Formula	Space group	Functional	Theoretical band gap [eV]
RbLi2F3	I4/mmm	GW (G0W0 from HSE06)	11.93
ordered Y2Zr0.5Ti0.5Zn3	C2/m	PBEsol+DMFT	0.00